| Formula | Symmetry | Method | Remark | Formation energy referenced to the Fm-3m phases of Ba6ZrS8 and Ba6ZrSe8 [meV atom⁻¹] |
|---|---|---|---|---|
| cubic ZrBa6Se2S6 | Fm-3m, No. 225 | HSE | doubtful: it includes the strain energy of another functional's geometry | 15.30 |